Si–N bond rupture upon H3PO4 attack on the silicon nitride model compound Si(NH2)2F-NHSiH3 in aqueous media (6 further explicit waters, etchant at 1 mol/L, associative path) was studied in PBE0-D3(BJ)/SMD//B3LYP-D4 (remark: this method missed its lab check), where its ΔG(separated reactants → adduct IM3) at 25 °C equals -51.8 kJ mol⁻¹, its ΔG(TS4) vs. separated reactants (H transfer, 25 °C) equals -59.1 kJ mol⁻¹, its Gibbs free energy of the fourth intermediate (adduct) relative to the separated reactants at 25 °C equals -71.8 kJ mol⁻¹, its ΔG for forming the fifth intermediate, an adduct, from the separate reactants at 25 °C equals -104.2 kJ mol⁻¹, its G_rel of the 6th TS (Si–N bond scission, T = 25 °C, zero at separated reactants) equals -71.5 kJ mol⁻¹ and its relative Gibbs energy of the post-reaction complex (25 °C, separated reactants as zero) equals -95.8 kJ mol⁻¹.